Calculated properties

The (C_O + N_O) complex in monoclinic ZrO2 (charge +2, spin 1/2, on the O site with 3 Zr at a mean 2.09 Å and the O site with 3 Zr at a mean 2.09 Å, about C1 symmetry, nucleus: Zr with 6 O at 2.04 to 2.29 Å and 1 C at 2.41 Å, 2.41 Å from the atom with the most spin) was studied in PBEsol on HSE06 geometries (remark: not checked against measurements), where its ⁹¹Zr nuclear quadrupole coupling constant (NQCC) equals -31.3 MHz.